Calculated properties

Formula; Symmetry; Case; Method; Remark; Result
As2BaCoMn; I-4m2; -; DFT-PBE; doubtful; net magnetization 0.37 μB/atom
Co3Cu3Ni4; P3m1; under biaxial strain of +2% in the (0001) plane; DFT-r2SCAN; doubtful; spin polarisation near the Fermi level -59.84 %
barium aluminum tantalate (Ba2AlTaO6); Fm-3m; Fm-3m starting geometry; DFT-PBEsol; -; K_0 176 GPa
Al4N3P; Cm; -; MACE-MPA-0 (machine-learned potential); -; formation enthalpy -1.03 eV atom⁻¹